According to r2SCAN, CaAsP2 (P-1) has a volume of 21.3 Å³/atom.